Computed values

Calculations on a neutral Zn-on-Bi antisite (site 1 of 2) in Sr8ZnBi5 (I-4) (28-atom cell) with GGA-PBEsol yield an electronic density of states near the Fermi level (within about 0.4 eV) of 0.599 states/eV per atom.

Calculations on Ge3Si13 (Pmm2) with HSE yield a calculated largest spacing between adjacent energy levels near the Fermi level of 1.007 eV and a calculated ε(lowest unoccupied) − ε(highest occupied) of 1.007 eV.